Within r2SCAN+rVV10, monoclinic CsK₂VBr₈ (space group P2/m) is found to have a magnitude of the K quadrupole coupling constant of 1.48 MHz, a maximum potassium nuclear quadrupole resonance (NQR) frequency of 0.745 MHz, an electric field gradient V_zz at V of 7.69 ×10²¹ V/m², an EFG asymmetry parameter η at the V site of 0.25, a magnitude of the V quadrupole coupling constant of 9.67 MHz and a maximum vanadium nuclear quadrupole resonance (NQR) frequency of 2.06 MHz. orthorhombic CaLa₂Te₃ (space group Immm) was studied in r2SCAN+rVV10, where its magnitude of the La quadrupole coupling constant equals 3.36 MHz and its maximum lanthanum nuclear quadrupole resonance (NQR) frequency equals 0.684 MHz. tetragonal CaAu₂ZnGa (space group I4̄m2) was studied in DFT-r2SCAN, where its magnitude of the Zn quadrupole coupling constant equals 2.09 MHz, its maximum zinc nuclear quadrupole resonance (NQR) frequency equals 0.628 MHz, its electric field gradient V_zz at Ga equals -2.76 ×10²¹ V/m², its EFG asymmetry parameter η at the Ga site equals 0.00, its magnitude of the Ga quadrupole coupling constant equals 11.4 MHz and its maximum gallium nuclear quadrupole resonance (NQR) frequency equals 5.71 MHz. Within DFT-r2SCAN, mimetite (Pb₅(AsO₄)₃Cl) is found to have a magnitude of the Cl quadrupole coupling constant of 2.37 MHz and a maximum chlorine nuclear quadrupole resonance (NQR) frequency of 1.18 MHz.